Simulation summary

- AuInGe (F-43m): LAK (remark: doubtful: it includes the strain energy of another functional's geometry) formation energy from the elements 0.1 eV/atom
- CdHgZn2S4 (P-42m): PBEsol formation energy from the elements -0.6 eV/atom
- Mn5Si (Cmmm): PET-OMat-S (machine-learned potential) formation energy from the elements -0.2 eV/atom
- Cd4SnSiO8 (F-43m): rMS-RPBEl formation energy from the elements -1.3 eV/atom
- RbKAgP (P21/m): r²SCAN formation energy from the elements -0.4 eV/atom
- La2Fe2AlSiC (Cm): LDA (remark: doubtful: it includes the strain energy of another functional's geometry) formation energy from the elements -0.5 eV/atom
- Pt2Si (diplatinum silicide) (P-62m): AM05 formation energy from the elements -0.7 eV/atom; vs measured: Pt2Si (I4/mmm): formation enthalpy -213.4 kJ/mol
- CrAu5 (Pmmm): PBEsol (remark: doubtful: it relaxed to a cell whose proportions differ from the given one's by over 8%) formation energy from the elements 0.0 eV/atom
- Y3IrZn2 (P4/mmm): BLYP formation energy from the elements -0.7 eV/atom
- Sc2IrAg (Fm-3m): r²SCAN formation energy from the elements -0.7 eV/atom
- Ti3In2 (R-3m): PBEsol formation energy from the elements -0.1 eV/atom
- MnBeGeSiAs4 (I-4): SevenNet-0 (machine-learned potential) formation energy from the elements -0.1 eV/atom
- BiInSb2Se6 (Imm2): r²SCAN formation energy from the elements -0.1 eV/atom
- ZrTiSnS6 (P3m1): LDA formation energy from the elements -1.2 eV/atom
- La2TeH4 (R-3m): RPA@r2SCAN (remark: doubtful: it includes the strain energy of another functional's geometry) formation energy from the elements -1.0 eV/atom
- Hf4CN2 (I4/mmm): r2SCAN+SOC formation energy from the elements -1.4 eV/atom
- TaRuPtNi (Pmmm): PBEsol formation energy from the elements -0.5 eV/atom
- Hg5ZnSe2Te4 (P3m1): PET-OMAD-S (machine-learned potential) formation energy from the elements -0.2 eV/atom
- TiVMoCo (F-43m): SCAN formation energy from the elements -0.2 eV/atom
- LiScAuAl (F-43m): PBEsol formation energy from the elements -0.7 eV/atom
- YLu3C2F4 (Cm): r²SCAN formation energy from the elements -2.7 eV/atom
- Na2LiO3 (Cm): MACE-MPA-0 (machine-learned potential) formation energy from the elements -1.3 eV/atom
- Fe3MnB2 (Fmm2): HSE06 formation energy from the elements -0.1 eV/atom
- Ag2ZnSiS4 (Pmn21): LDA (remark: doubtful: it includes the strain energy of another functional's geometry) formation energy from the elements -0.5 eV/atom